When the etch step (*O)2SiF(OH) + HF(g) + H2O(g) → (*O)SiF2(OH) + *OH + H2O(g) (HF breaking the Si-O back bond, with H2O as the proton's relay) on amorphous SiO2 with an OH coverage of 4.1 nm⁻² (at a site where one Si atom starts bonded to F at 1.59, O at 1.59, O at 1.61, O at 1.63 Å, 1.45 nm² cell) is calculated with transition-state theory on ωB97M-V//r²SCAN+rVV10 (remark: r2SCAN+rVV10 missed its lab check on barriers; one patch of a glass that a learned potential made; one site of one small amorphous model; the products lie above the transition state; the reference surface relaxed to a lower form; the surface is metastable, as it has a lower form), the log10 of the rate constant of crossing the barrier in s⁻¹ (from an intermediate, 25 °C) is 8.1, the log10 of the rate constant of crossing the barrier in s⁻¹ (from an intermediate, 250 °C) is 10.8 and the log10 of the rate constant of crossing the barrier in s⁻¹ (from an intermediate, 600 °C) is 12.3. We ran transition-state theory on HSE06-D3(BJ)//r²SCAN+rVV10 with a CCSD(T) cluster correction on the reaction Si4H10(g) → Si2H5* + Si2H5* (dissociative adsorption) at two bonded surface atoms (bare Si and bare Si) on H/Si(110) surface, H-covered everywhere but the reaction site (1.25 nm² cell) (remark: r2SCAN+rVV10 missed its lab check on barriers; a lower path may exist; crowded by its periodic images) and found that its log10 of the rate constant of crossing the barrier in s⁻¹ (from the adsorbed state, 400 °C) is 7.9, its log10 of the rate constant of crossing the barrier in s⁻¹ (from the adsorbed state, 600 °C) is 9.0, its log10 of the rate constant of crossing the barrier in s⁻¹ (from the adsorbed state, 800 °C) is 9.7 and its log10 of the rate constant of crossing the barrier in s⁻¹ (from the adsorbed state, 1000 °C) is 10.2.